crystal	space group	case	theory	shear modulus of elasticity [GPa]	Young's modulus [GPa]
TiHg	P4/nmm	no spin	r²SCAN	20	57
HoNaF₄	P4/nbm, tetragonal	-	r²SCAN+rVV10	32.8	85.8
MnO₂	I4₁/amd, tetragonal	-	r²SCAN+U	100	255
Ca₂BiO₆As	Cmc2₁, orthorhombic	-	r²SCAN	32	84
CaNaSb	P6₃/mmc, hexagonal	-	r²SCAN+rVV10	18	47
Co₄ScSi₂	P4₂/mnm, tetragonal	non-spin-polarized	r²SCAN	100	257
Rb2Tl2In	P1	-	r²SCAN+rVV10	8.2	21.2
ferruccite (NaBF₄)	-	-	r²SCAN	14.3	37
V6SeS11	Pm	-	r²SCAN+rVV10	30	74
AuCs₅P₂	R3̄m, rhombohedral	-	r²SCAN+rVV10	8	20
Pt₂LaSi₂	I4/mmm, tetragonal	-	r²SCAN	42	113
GaPd₃	I4/mcm, tetragonal	-	GGA-PBE	37.8	105